When tetragonal Ag2RuF6 in P42/mnm is calculated with HSE06 hybrid DFT, the computed band gap is 2.22 eV.
We ran r2SCAN meta-GGA on TmNi3Ga2 in P6/mmm and found that its states at the Fermi level per eV per atom of its element (Tm 5d) is 0.45, its states at the Fermi level per eV per atom of its element (Ni 3d) is 0.41, its states at the Fermi level per eV per atom of its element (Ga 4s) is 0.023 and its states at the Fermi level per eV per atom of its element (Ga 4p) is 0.30.
We ran r2SCAN meta-GGA on orthorhombic Nb3MoRu2 in Cmmm and found that its electrons per atom (filled shells, Nb 4d) is 4.0, its band centre from the Fermi level (filled shells, Nb 4d) is -3.21 eV, its electrons per atom (filled shells, Mo 4d) is 5.3, its band centre from the Fermi level (filled shells, Mo 4d) is -2.69 eV, its electrons per atom (filled shells, Ru 4d) is 7.2 and its band centre from the Fermi level (filled shells, Ru 4d) is -3.41 eV.
When monoclinic Rb3PaV2Te6 in C2/m is calculated with r2SCAN+rVV10, the magnetisation is 0.18 T.
We ran r2SCAN meta-GGA on orthorhombic Lu2OsB6 in Pbam and found that its computed band gap is 0.00 eV.
When PbCrTeO6 in C2 is calculated with r2SCAN shifted to the HSE06 gap, the computed onset above band gap is 0.06 eV, the onset of direct absorption at 10 per μm is 1.94 eV, the direct absorption at 589 nm is 3.4 per μm and the efficiency of an ideal solar cell 0.5 μm thick by direct absorption is 24.3 %.
When tetragonal Ba2SrAg3O6 in P4/mmm is calculated with r2SCAN meta-GGA, the states at the Fermi level is 0.39 per eV per atom.
We ran r2SCAN meta-GGA on monoclinic Ag3PtRh3O8 in C2/m and found that its mean Bader charge (Ag) is 0.57 e, its mean Bader charge (Pt) is 1.57 e, its mean Bader charge (Rh) is 1.37 e and its mean Bader charge (O) is -0.92 e.
We ran r2SCAN meta-GGA on trigonal ScZr3Zn8 in P3m1 and found that its electrons per atom (filled shells, Sc 3d) is 2.2, its band centre from the Fermi level (filled shells, Sc 3d) is -1.24 eV, its electrons per atom (filled shells, Zr 4d) is 3.6, its band centre from the Fermi level (filled shells, Zr 4d) is -1.55 eV, its electrons per atom (filled shells, Zn 3d) is 9.9 and its band centre from the Fermi level (filled shells, Zn 3d) is -7.33 eV.
We ran r2SCAN meta-GGA on NaZn3F7 in C2/c and found that its volume is 12.0 Å³ per atom.
We ran r2SCAN meta-GGA on Zr4NiPd in P4/mcc and found that its resistivity times mean free path along worst axis is 18.8 ×10⁻¹⁶ Ω m².
We ran r2SCAN+U on monoclinic FeSbO2F2 in C2/c and found that its shear modulus is 52.2 GPa, its Young's modulus is 125 GPa, its Poisson ratio is 0.20, its density is 5.17 g/cm³, its hydrostatic bulk modulus is 64.3 GPa and its universal anisotropy index is 0.78.
We ran r2SCAN+SOC on monoclinic HfSnSe3 in P21/m and found that its valence spin splitting is 0.00 meV, its valence spin splitting coefficient α is 0.00 eV Å, its conduction spin splitting is 0.00 meV and its conduction spin splitting coefficient α is 0.00 eV Å.
We ran r2SCAN meta-GGA on monoclinic Rb3CdF6 in P21/c and found that its resistivity times mean free path along worst axis is 57.9 ×10⁻¹⁶ Ω m² and its spin polarisation of current is -100 %.
When monoclinic C14H8N2S2 in P21/c is calculated with r2SCAN+rVV10, the computed least direct gap is 2.27 eV.
When tetragonal CaVF4 in I41md is calculated with r2SCAN+U, the shear modulus is 24.4 GPa, the Young's modulus is 67.0 GPa, the Poisson ratio is 0.37, the density is 3.28 g/cm³, the hydrostatic bulk modulus is 85.4 GPa and the universal anisotropy index is 7.2.
When orthorhombic Sr2Ag3Al5 in Ibam is calculated with r2SCAN meta-GGA, the unscreened plasma energy of free electrons is 4.29 eV, the lowest plasmon is 11.90 eV, the plasmonic quality −ε1/ε2 at 633 nm is 0.60, the sunlight absorbed by an opaque piece is 33 %, the daylight through a 10 nm film is 35 % and the width of hyperbolic range is 0.00 eV.
When La2Pd4Ge3P in P-4m2 is calculated with r2SCAN meta-GGA, the formation energy is -0.91 eV per atom.
We ran r2SCAN meta-GGA on C15 CaPd2 and found that its nearest neighbours (Pd–Pd) is 2.71 Å and its nearest neighbours (Ca–Pd) is 3.18 Å.
We ran r2SCAN+rVV10 on monoclinic BaPdScSe3 in P21/m and found that its nearest neighbours (Pd–Se) is 2.48 Å, its nearest neighbours (Sc–Se) is 2.70 Å and its nearest neighbours (Ba–Se) is 3.21 Å.
We ran r2SCAN+rVV10 on monoclinic Cu5Sn2Te7 in C2 and found that its plasma frequency is 2.34 eV, its rms Fermi velocity is 4.60 ×10⁵ m/s, its resistivity times mean free path is 43.9 ×10⁻¹⁶ Ω m², its lowest plasma frequency is 2.08 eV, its highest plasma frequency is 2.47 eV and its resistivity times mean free path along best axis is 39.4 ×10⁻¹⁶ Ω m².
When monoclinic Cs2Pt(CN)4Cl2 in C2/c is calculated with r2SCAN meta-GGA, the computed band gap is 3.04 eV.
When tetragonal Sr2MnPt4Sn3 in P-4m2 is calculated with r2SCAN meta-GGA, the formation energy is -0.82 eV per atom.
We ran r2SCAN meta-GGA on hexagonal HfNi2As in P63/mmc and found that its resistivity times mean free path along worst axis is 19.1 ×10⁻¹⁶ Ω m².